Calculated properties

At the HSE06 hybrid DFT level, Li2CdGeO4 (space group Pmn21) shows a theoretical E_g^dir of 4.35 eV.

According to HSE06 hybrid DFT, CuTiF₆ (space group No. 2) has a volume of 14.2 Å³/atom.

According to r2SCAN meta-GGA, Cu7TlP16 (space group P1) has an electronic dielectric permittivity ε_el (r2SCAN meta-GGA) of 16.24.

According to r2SCAN meta-GGA, Heusler LuPd₂In (space group No. 225) has a theoretical bandgap energy of 0.00 eV.

According to r2SCAN meta-GGA, LiNi6Ga6 (space group P6/mmm) has a net magnetic moment μ of 0.00 μB per atom.

At the r2SCAN+rVV10 level, CuIn3Sb2Te2 (space group Cmm2) shows a ΔE_f of -0.24 eV/atom.

According to r2SCAN meta-GGA, the (202̄1) Y₃SiN₂ surface (space group No. 194) has a surface energy γ of 1.17 J/m².

At the r2SCAN+rVV10 level, the (110) surface of Sc2IrAg (space group Fm-3m) shows a work function of 3.88 eV.

At the the study of a defect in HSE06 (with r2SCAN+rVV10's lattice and size correction) level, copper substituting for mercury in Mg₂HgSe₃ (space group No. 9) shows an E_A − E_VBM of the defect (HSE06) of 0.84 eV and a deepest defect energy level above the VBM or below the CBM, whichever is closer (DFT-HSE06) of 0.84 eV.

At the r2SCAN meta-GGA level, the (331) surface of LiTiCoGe (space group F-43m) (no spin) (remark: may be polar) shows a surface energy γ of 1.88 J/m².

According to r2SCAN meta-GGA, interstitial boron in Ni₂N (space group No. 123) has a binding energy for single-B insertion of -0.95 eV, a ΔV on adding one B atom of 5.9 Å3 and a net spin moment change of the simulation cell after inserting one boron atom of 0.00 μB.

At the r2SCAN meta-GGA level, the (133) Sr₃Bi₅ surface (space group No. 43) shows a surface energy γ of 0.40 J/m².

At the r2SCAN, against HSE06's band edges level, thallium substituting for bismuth in Ba₂Bi₂O₅ (space group No. 14) shows an acceptor CTL w.r.t. VBM of 1.46 eV and a depth of the defect's deepest level from the nearer band edge of 1.46 eV.

According to r2SCAN with the RPA's correction, BaPt₃Cu₂ (space group No. 191) has an average E_f of a set of vacancies after RPA correction of 1.62 eV.

According to r2SCAN meta-GGA, VMn₂Al₅ (space group No. 139) has a ΔE_f of -0.30 eV/atom.

According to the study of adsorption in HSE06+D4 (starting from r2SCAN's structures), the (100) beta-ZnP₂ surface (space group No. 14) has a ΔE_ads(CO) at the HSE06-D4 level of -0.52 eV.